| Crystal | Space group | Theory | Result | expt. |
|---|---|---|---|---|
| tetragonal Ba$_{4}$BiSbO | I4mm | DFT-HSE06 | calculated direct gap E$_{g}$^dir 1.12 eV; calculated SOC-corrected band gap 0.70 eV; calculated minimum direct band gap with spin-orbit coupling 0.70 eV | - |
| orthorhombic YbNiIn$_{4}$ | Cmcm | DFT-r2SCAN | heat of formation -0.4 eV per atom | - |
| tetragonal BaCoAl$_{6}$ | P4/mmm | DFT-r2SCAN | heat of formation -0.2 eV per atom | - |
| tetragonal BaMg$_{2}$Zn$_{2}$ | I4/mmm | DFT-r2SCAN | volume-normalized absorption cross section of a small nanosphere in water (400–700 nm) 26 μm²/μm³; volume-normalized absorption cross section of a small nanosphere in water (700–1350 nm) 5.7 μm²/μm³ | - |
| tetragonal V$_{5}$W$_{4}$Cr | P4/mmm | DFT-r2SCAN | calculated band gap E$_{g}$ 0.0 eV | - |
| monoclinic Rb$_{3}$TlPu$_{2}$Te$_{6}$ | C2/m | r2SCAN+rVV10 | V$_{zz}$(Tl) -2.60 ×10²¹ V/m²; Tl quadrupolar asymmetry parameter η$_{Q}$ 0.86 | - |
| La8RuSn2 | C2/m | DFT-r2SCAN | calculated SOC-corrected band gap 0.00 eV | - |
| Ga2SiTe | I-42d | r2SCAN+rVV10 | calculated band gap E$_{g}$ 1.0 eV | - |
| LaPd3P2 | C2/m | DFT-r2SCAN | P 3p orbital occupancy per atom 3.6; normalized first moment of the occupied P 3p projected density of states about E$_{F}$ -4.11 eV | - |
| aragonite-type strontium carbonate | - | r2SCAN shifted to the HSE06 gap | refractive index at 589 nm for light polarized along a 1.54; n (E ∥ b, λ = 589 nm) 1.70; n (E ∥ c, λ = 589 nm) 1.70 | refractive index = 1.62 (aragonite type, average over the principal directions), refractive index = 1.61 (at 589 nm) |
| C18H54B2P2Si4 | P-1 | r2SCAN+rVV10 shifted to the HSE06 gap | direct-transition absorption onset at α = 1 × 10⁴ cm⁻¹ 7.05 eV; calculated blueshift of the absorption onset from the bandgap 0.35 eV; direct-transition absorption onset at α = 10 × 10⁴ cm⁻¹ 7.27 eV; α at 589 nm (direct transitions only) 0.00 per μm; ideal solar cell efficiency for a 0.5 μm thick absorber with direct absorption only 0.0 % | - |
| orthorhombic MgVB$_{3}$ | Cmcm | DFT-r2SCAN | heat of formation -0.4 eV per atom | - |